Calculated properties

SrMgInAg intermetallic (#139) by PBE (remark: doubtful: it includes the strain energy of another functional's geometry) -> energy of mixing from SrMg2Ag and SrIn2Ag in the P4/mmm structure -23.28 meV/atom